Calculated properties

We ran G0W0@ωB97X-D3(BJ)//ωB97X-D3(BJ) on gaseous PdF2 (name: palladium difluoride) (remark: not checked against measurements; a ground state's spin is unsure) and found that its EB of occupied level 1 (numbered from the HOMO, degenerate levels grouped) is 11.7 eV, its EB of occupied level 2 (numbered from the HOMO, degenerate levels grouped) is 11.9 eV, its EB of occupied level 3 (numbered from the HOMO, degenerate levels grouped) is 12.3 eV, its EB of occupied level 4 (numbered from the HOMO, degenerate levels grouped) is 12.8 eV, its EB of occupied level 5 (numbered from the HOMO, degenerate levels grouped) is 12.8 eV and its EB of occupied level 6 (numbered from the HOMO, degenerate levels grouped) is 13.2 eV.

We ran G0W0@ωB97X-D3(BJ)//ωB97X-D3(BJ) on gaseous IrH3 (name: iridium trihydride) (remark: not checked against measurements) and found that its EB of occupied level 1 (numbered from the HOMO, degenerate levels grouped) is 9.0 eV, its EB of occupied level 2 (numbered from the HOMO, degenerate levels grouped) is 12.5 eV and its EB of occupied level 3 (numbered from the HOMO, degenerate levels grouped) is 12.8 eV.

We ran G0W0@ωB97X-D3(BJ)//ωB97X-D3(BJ) on gaseous TaF5(thf) (name: pentafluoro(tetrahydrofuran)tantalum) (remark: not checked against measurements) and found that its EB of occupied level 1 (numbered from the HOMO, degenerate levels grouped) is 11.8 eV, its EB of occupied level 2 (numbered from the HOMO, degenerate levels grouped) is 13.3 eV, its EB of occupied level 3 (numbered from the HOMO, degenerate levels grouped) is 13.5 eV, its EB of occupied level 4 (numbered from the HOMO, degenerate levels grouped) is 13.7 eV, its EB of occupied level 5 (numbered from the HOMO, degenerate levels grouped) is 13.8 eV and its EB of occupied level 6 (numbered from the HOMO, degenerate levels grouped) is 14.1 eV.

We ran G0W0@ωB97X-D3(BJ)//ωB97X-D3(BJ) on gaseous Ag(NH3) (name: amminesilver) (remark: not checked against measurements) and found that its EB of occupied level 1 (numbered from the HOMO, degenerate levels grouped) is 5.8 eV, its EB of occupied level 2 (numbered from the HOMO, degenerate levels grouped) is 10.2 eV, its EB of occupied level 3 (numbered from the HOMO, degenerate levels grouped) is 10.4 eV, its EB of occupied level 4 (numbered from the HOMO, degenerate levels grouped) is 11.0 eV, its EB of occupied level 5 (numbered from the HOMO, degenerate levels grouped) is 11.1 eV and its EB of occupied level 6 (numbered from the HOMO, degenerate levels grouped) is 12.5 eV.

When gaseous BeO (name: beryllium monoxide) is calculated with G0W0@ωB97X-D3(BJ)//ωB97X-D3(BJ), the EB of occupied level 1 (numbered from the HOMO, degenerate levels grouped) is 10.1 eV.

When gaseous Co(EtCp)F (name: (ethylcyclopentadienyl)fluorocobalt) is calculated with G0W0@ωB97X-D3(BJ)//ωB97X-D3(BJ) (remark: not checked against measurements), the EB of occupied level 1 (numbered from the HOMO, degenerate levels grouped) is 8.5 eV, the EB of occupied level 2 (numbered from the HOMO, degenerate levels grouped) is 8.7 eV, the EB of occupied level 3 (numbered from the HOMO, degenerate levels grouped) is 9.2 eV, the EB of occupied level 4 (numbered from the HOMO, degenerate levels grouped) is 9.3 eV, the EB of occupied level 5 (numbered from the HOMO, degenerate levels grouped) is 9.6 eV and the EB of occupied level 6 (numbered from the HOMO, degenerate levels grouped) is 10.4 eV.

We ran G0W0@ωB97X-D3(BJ)//ωB97X-D3(BJ) on gaseous InF2(OH) (name: difluoro(hydroxo)indium) and found that its EB of occupied level 1 (numbered from the HOMO, degenerate levels grouped) is 12.5 eV.

We ran G0W0@ωB97X-D3(BJ)//ωB97X-D3(BJ) on gaseous TaO(OH) (name: hydroxooxotantalum) (remark: not checked against measurements; spin-contaminated) and found that its EB of occupied level 1 (numbered from the HOMO, degenerate levels grouped) is 7.7 eV, its EB of occupied level 2 (numbered from the HOMO, degenerate levels grouped) is 12.2 eV, its EB of occupied level 3 (numbered from the HOMO, degenerate levels grouped) is 12.3 eV, its EB of occupied level 4 (numbered from the HOMO, degenerate levels grouped) is 12.5 eV, its EB of occupied level 5 (numbered from the HOMO, degenerate levels grouped) is 13.4 eV and its EB of occupied level 6 (numbered from the HOMO, degenerate levels grouped) is 13.9 eV.

When gaseous GeEt4 (name: tetraethylgermane) is calculated with G0W0@ωB97X-D3(BJ)//ωB97X-D3(BJ), the EB of occupied level 1 (numbered from the HOMO, degenerate levels grouped) is 9.7 eV, the EB of occupied level 2 (numbered from the HOMO, degenerate levels grouped) is 12.1 eV, the EB of occupied level 3 (numbered from the HOMO, degenerate levels grouped) is 12.5 eV, the EB of occupied level 4 (numbered from the HOMO, degenerate levels grouped) is 12.7 eV, the EB of occupied level 5 (numbered from the HOMO, degenerate levels grouped) is 13.1 eV and the EB of occupied level 6 (numbered from the HOMO, degenerate levels grouped) is 13.5 eV.

We ran G0W0@ωB97X-D3(BJ)//ωB97X-D3(BJ) on gaseous WH6 (name: tungsten hexahydride) (remark: not checked against measurements) and found that its EB of occupied level 1 (numbered from the HOMO, degenerate levels grouped) is 11.0 eV, its EB of occupied level 2 (numbered from the HOMO, degenerate levels grouped) is 11.8 eV, its EB of occupied level 3 (numbered from the HOMO, degenerate levels grouped) is 12.1 eV and its EB of occupied level 4 (numbered from the HOMO, degenerate levels grouped) is 14.8 eV.

When gaseous B(GeH3)Cl2 (name: dichloro(germyl)borane) is calculated with G0W0@ωB97X-D3(BJ)//ωB97X-D3(BJ), the EB of occupied level 1 (numbered from the HOMO, degenerate levels grouped) is 10.7 eV, the EB of occupied level 2 (numbered from the HOMO, degenerate levels grouped) is 11.9 eV, the EB of occupied level 3 (numbered from the HOMO, degenerate levels grouped) is 12.3 eV, the EB of occupied level 4 (numbered from the HOMO, degenerate levels grouped) is 12.5 eV, the EB of occupied level 5 (numbered from the HOMO, degenerate levels grouped) is 13.8 eV and the EB of occupied level 6 (numbered from the HOMO, degenerate levels grouped) is 15.0 eV.

When gaseous AlMeCl (name: chloro(methyl)aluminium) is calculated with G0W0@ωB97X-D3(BJ)//ωB97X-D3(BJ) (remark: not checked against measurements), the EB of occupied level 1 (numbered from the HOMO, degenerate levels grouped) is 8.1 eV, the EB of occupied level 2 (numbered from the HOMO, degenerate levels grouped) is 11.2 eV, the EB of occupied level 3 (numbered from the HOMO, degenerate levels grouped) is 11.8 eV, the EB of occupied level 4 (numbered from the HOMO, degenerate levels grouped) is 12.1 eV, the EB of occupied level 5 (numbered from the HOMO, degenerate levels grouped) is 13.9 eV and the EB of occupied level 6 (numbered from the HOMO, degenerate levels grouped) is 14.4 eV.

We ran G0W0@ωB97X-D3(BJ)//ωB97X-D3(BJ) on gaseous NiF (name: nickel monofluoride) (remark: not checked against measurements) and found that its EB of occupied level 1 (numbered from the HOMO, degenerate levels grouped) is 8.9 eV, its EB of occupied level 2 (numbered from the HOMO, degenerate levels grouped) is 9.4 eV, its EB of occupied level 3 (numbered from the HOMO, degenerate levels grouped) is 9.8 eV, its EB of occupied level 4 (numbered from the HOMO, degenerate levels grouped) is 10.3 eV, its EB of occupied level 5 (numbered from the HOMO, degenerate levels grouped) is 12.4 eV and its EB of occupied level 6 (numbered from the HOMO, degenerate levels grouped) is 12.5 eV.

We ran G0W0@ωB97X-D3(BJ)//ωB97X-D3(BJ) on gaseous ZnCl(NC4H8) (name: chloro(pyrrolidino)zinc) and found that its EB of occupied level 1 (numbered from the HOMO, degenerate levels grouped) is 8.2 eV.

When gaseous AsOCl2 (name: dichlorooxoarsenic) is calculated with G0W0@ωB97X-D3(BJ)//ωB97X-D3(BJ) (remark: not checked against measurements), the EB of occupied level 1 (numbered from the HOMO, degenerate levels grouped) is 10.8 eV, the EB of occupied level 2 (numbered from the HOMO, degenerate levels grouped) is 11.7 eV, the EB of occupied level 3 (numbered from the HOMO, degenerate levels grouped) is 11.8 eV, the EB of occupied level 4 (numbered from the HOMO, degenerate levels grouped) is 12.1 eV, the EB of occupied level 5 (numbered from the HOMO, degenerate levels grouped) is 12.4 eV and the EB of occupied level 6 (numbered from the HOMO, degenerate levels grouped) is 12.5 eV.

We ran G0W0@ωB97X-D3(BJ)//ωB97X-D3(BJ) on gaseous Ru(C4H6)(CO)3 (name: (butadiene)tricarbonylruthenium) (remark: not checked against measurements) and found that its EB of occupied level 1 (numbered from the HOMO, degenerate levels grouped) is 8.3 eV, its EB of occupied level 2 (numbered from the HOMO, degenerate levels grouped) is 9.2 eV, its EB of occupied level 3 (numbered from the HOMO, degenerate levels grouped) is 9.4 eV, its EB of occupied level 4 (numbered from the HOMO, degenerate levels grouped) is 10.1 eV, its EB of occupied level 5 (numbered from the HOMO, degenerate levels grouped) is 11.8 eV and its EB of occupied level 6 (numbered from the HOMO, degenerate levels grouped) is 13.3 eV.

We ran G0W0@ωB97X-D3(BJ)//ωB97X-D3(BJ) on gaseous CCl2 (name: dichloromethylene) and found that its EB of occupied level 1 (numbered from the HOMO, degenerate levels grouped) is 10.1 eV, its EB of occupied level 2 (numbered from the HOMO, degenerate levels grouped) is 12.2 eV, its EB of occupied level 3 (numbered from the HOMO, degenerate levels grouped) is 12.7 eV, its EB of occupied level 4 (numbered from the HOMO, degenerate levels grouped) is 14.6 eV, its EB of occupied level 5 (numbered from the HOMO, degenerate levels grouped) is 16.1 eV and its EB of occupied level 6 (numbered from the HOMO, degenerate levels grouped) is 19.9 eV.

We ran G0W0@ωB97X-D3(BJ)//ωB97X-D3(BJ) on gaseous Ta(tBu)Cl4 (name: (tert-butyl)tetrachlorotantalum) (remark: not checked against measurements) and found that its EB of occupied level 1 (numbered from the HOMO, degenerate levels grouped) is 10.3 eV, its EB of occupied level 2 (numbered from the HOMO, degenerate levels grouped) is 10.8 eV, its EB of occupied level 3 (numbered from the HOMO, degenerate levels grouped) is 11.4 eV, its EB of occupied level 4 (numbered from the HOMO, degenerate levels grouped) is 12.1 eV, its EB of occupied level 5 (numbered from the HOMO, degenerate levels grouped) is 12.5 eV and its EB of occupied level 6 (numbered from the HOMO, degenerate levels grouped) is 12.6 eV.

We ran G0W0@ωB97X-D3(BJ)//ωB97X-D3(BJ) on gaseous ScCp2(SH) (name: bis(cyclopentadienyl)(sulfanyl)scandium) (remark: not checked against measurements) and found that its EB of occupied level 1 (numbered from the HOMO, degenerate levels grouped) is 8.6 eV, its EB of occupied level 2 (numbered from the HOMO, degenerate levels grouped) is 8.6 eV, its EB of occupied level 3 (numbered from the HOMO, degenerate levels grouped) is 9.2 eV, its EB of occupied level 4 (numbered from the HOMO, degenerate levels grouped) is 9.2 eV, its EB of occupied level 5 (numbered from the HOMO, degenerate levels grouped) is 9.4 eV and its EB of occupied level 6 (numbered from the HOMO, degenerate levels grouped) is 12.4 eV.

We ran G0W0@ωB97X-D3(BJ)//ωB97X-D3(BJ) on gaseous MgI2 (name: magnesium diiodide) and found that its EB of occupied level 1 (numbered from the HOMO, degenerate levels grouped) is 10.1 eV.

We ran G0W0@ωB97X-D3(BJ)//ωB97X-D3(BJ) on gaseous HfCp(NMe2)3 (name: (cyclopentadienyl)tris(dimethylamido)hafnium) (remark: not checked against measurements) and found that its EB of occupied level 1 (numbered from the HOMO, degenerate levels grouped) is 7.4 eV, its EB of occupied level 2 (numbered from the HOMO, degenerate levels grouped) is 7.9 eV, its EB of occupied level 3 (numbered from the HOMO, degenerate levels grouped) is 8.2 eV, its EB of occupied level 4 (numbered from the HOMO, degenerate levels grouped) is 9.0 eV, its EB of occupied level 5 (numbered from the HOMO, degenerate levels grouped) is 10.8 eV and its EB of occupied level 6 (numbered from the HOMO, degenerate levels grouped) is 11.0 eV.

We ran G0W0@ωB97X-D3(BJ)//ωB97X-D3(BJ) on gaseous MnBr(CO)3 (name: bromotricarbonylmanganese) (remark: not checked against measurements) and found that its EB of occupied level 1 (numbered from the HOMO, degenerate levels grouped) is 9.4 eV, its EB of occupied level 2 (numbered from the HOMO, degenerate levels grouped) is 10.6 eV, its EB of occupied level 3 (numbered from the HOMO, degenerate levels grouped) is 11.8 eV, its EB of occupied level 4 (numbered from the HOMO, degenerate levels grouped) is 15.3 eV, its EB of occupied level 5 (numbered from the HOMO, degenerate levels grouped) is 16.4 eV and its EB of occupied level 6 (numbered from the HOMO, degenerate levels grouped) is 16.8 eV.

We ran G0W0@ωB97X-D3(BJ)//ωB97X-D3(BJ) on gaseous ReI5 (name: rhenium pentaiodide) (remark: not checked against measurements) and found that its EB of occupied level 1 (numbered from the HOMO, degenerate levels grouped) is 8.6 eV, its EB of occupied level 2 (numbered from the HOMO, degenerate levels grouped) is 8.6 eV, its EB of occupied level 3 (numbered from the HOMO, degenerate levels grouped) is 9.0 eV, its EB of occupied level 4 (numbered from the HOMO, degenerate levels grouped) is 9.0 eV, its EB of occupied level 5 (numbered from the HOMO, degenerate levels grouped) is 9.2 eV and its EB of occupied level 6 (numbered from the HOMO, degenerate levels grouped) is 9.4 eV.

When gaseous ZrF3(NH2) (name: amidotrifluorozirconium) is calculated with G0W0@ωB97X-D3(BJ)//ωB97X-D3(BJ) (remark: not checked against measurements), the EB of occupied level 1 (numbered from the HOMO, degenerate levels grouped) is 10.7 eV, the EB of occupied level 2 (numbered from the HOMO, degenerate levels grouped) is 13.8 eV, the EB of occupied level 3 (numbered from the HOMO, degenerate levels grouped) is 14.7 eV, the EB of occupied level 4 (numbered from the HOMO, degenerate levels grouped) is 15.2 eV, the EB of occupied level 5 (numbered from the HOMO, degenerate levels grouped) is 15.5 eV and the EB of occupied level 6 (numbered from the HOMO, degenerate levels grouped) is 15.9 eV.

When gaseous MoCl5(OMe2) (name: pentachloro(dimethyl ether)molybdenum) is calculated with G0W0@ωB97X-D3(BJ)//ωB97X-D3(BJ) (remark: not checked against measurements), the EB of occupied level 1 (numbered from the HOMO, degenerate levels grouped) is 9.2 eV, the EB of occupied level 2 (numbered from the HOMO, degenerate levels grouped) is 10.5 eV, the EB of occupied level 3 (numbered from the HOMO, degenerate levels grouped) is 11.0 eV, the EB of occupied level 4 (numbered from the HOMO, degenerate levels grouped) is 11.2 eV, the EB of occupied level 5 (numbered from the HOMO, degenerate levels grouped) is 11.3 eV and the EB of occupied level 6 (numbered from the HOMO, degenerate levels grouped) is 11.7 eV.

When gaseous Se(iPr)Cl (name: chloro(isopropyl)selenium) is calculated with G0W0@ωB97X-D3(BJ)//ωB97X-D3(BJ), the EB of occupied level 1 (numbered from the HOMO, degenerate levels grouped) is 8.7 eV, the EB of occupied level 2 (numbered from the HOMO, degenerate levels grouped) is 10.8 eV, the EB of occupied level 3 (numbered from the HOMO, degenerate levels grouped) is 12.3 eV, the EB of occupied level 4 (numbered from the HOMO, degenerate levels grouped) is 12.6 eV, the EB of occupied level 5 (numbered from the HOMO, degenerate levels grouped) is 12.9 eV and the EB of occupied level 6 (numbered from the HOMO, degenerate levels grouped) is 13.6 eV.

We ran G0W0@ωB97X-D3(BJ)//ωB97X-D3(BJ) on gaseous Ga(MeCp)Me (name: methyl(methylcyclopentadienyl)gallium) (remark: not checked against measurements) and found that its EB of occupied level 1 (numbered from the HOMO, degenerate levels grouped) is 6.8 eV, its EB of occupied level 2 (numbered from the HOMO, degenerate levels grouped) is 8.1 eV, its EB of occupied level 3 (numbered from the HOMO, degenerate levels grouped) is 8.5 eV, its EB of occupied level 4 (numbered from the HOMO, degenerate levels grouped) is 8.7 eV, its EB of occupied level 5 (numbered from the HOMO, degenerate levels grouped) is 10.6 eV and its EB of occupied level 6 (numbered from the HOMO, degenerate levels grouped) is 11.4 eV.

When gaseous CoClBr2 (name: dibromochlorocobalt) is calculated with G0W0@ωB97X-D3(BJ)//ωB97X-D3(BJ) (remark: not checked against measurements), the EB of occupied level 1 (numbered from the HOMO, degenerate levels grouped) is 10.6 eV, the EB of occupied level 2 (numbered from the HOMO, degenerate levels grouped) is 11.0 eV, the EB of occupied level 3 (numbered from the HOMO, degenerate levels grouped) is 11.0 eV, the EB of occupied level 4 (numbered from the HOMO, degenerate levels grouped) is 11.3 eV, the EB of occupied level 5 (numbered from the HOMO, degenerate levels grouped) is 11.4 eV and the EB of occupied level 6 (numbered from the HOMO, degenerate levels grouped) is 11.4 eV.

We ran G0W0@ωB97X-D3(BJ)//ωB97X-D3(BJ) on gaseous TeCl4 (name: tellurium tetrachloride) and found that its EB of occupied level 1 (numbered from the HOMO, degenerate levels grouped) is 10.5 eV.

We ran G0W0@ωB97X-D3(BJ)//ωB97X-D3(BJ) on gaseous Ni(CO)3(PF3) (name: tricarbonyl(trifluorophosphine)nickel) (remark: not checked against measurements) and found that its EB of occupied level 1 (numbered from the HOMO, degenerate levels grouped) is 8.7 eV, its EB of occupied level 2 (numbered from the HOMO, degenerate levels grouped) is 8.8 eV, its EB of occupied level 3 (numbered from the HOMO, degenerate levels grouped) is 9.7 eV, its EB of occupied level 4 (numbered from the HOMO, degenerate levels grouped) is 13.1 eV, its EB of occupied level 5 (numbered from the HOMO, degenerate levels grouped) is 15.7 eV and its EB of occupied level 6 (numbered from the HOMO, degenerate levels grouped) is 16.4 eV.

When gaseous HfF4(OH2) (name: aquatetrafluorohafnium) is calculated with G0W0@ωB97X-D3(BJ)//ωB97X-D3(BJ) (remark: not checked against measurements), the EB of occupied level 1 (numbered from the HOMO, degenerate levels grouped) is 14.4 eV, the EB of occupied level 2 (numbered from the HOMO, degenerate levels grouped) is 14.8 eV, the EB of occupied level 3 (numbered from the HOMO, degenerate levels grouped) is 15.4 eV, the EB of occupied level 4 (numbered from the HOMO, degenerate levels grouped) is 15.9 eV, the EB of occupied level 5 (numbered from the HOMO, degenerate levels grouped) is 16.0 eV and the EB of occupied level 6 (numbered from the HOMO, degenerate levels grouped) is 17.8 eV.

When gaseous CHF2CH2 (name: 2,2-difluoroethyl radical) is calculated with G0W0@ωB97X-D3(BJ)//ωB97X-D3(BJ) (remark: not checked against measurements), the EB of occupied level 1 (numbered from the HOMO, degenerate levels grouped) is 10.3 eV, the EB of occupied level 2 (numbered from the HOMO, degenerate levels grouped) is 13.3 eV, the EB of occupied level 3 (numbered from the HOMO, degenerate levels grouped) is 14.8 eV, the EB of occupied level 4 (numbered from the HOMO, degenerate levels grouped) is 15.0 eV, the EB of occupied level 5 (numbered from the HOMO, degenerate levels grouped) is 15.5 eV and the EB of occupied level 6 (numbered from the HOMO, degenerate levels grouped) is 16.0 eV.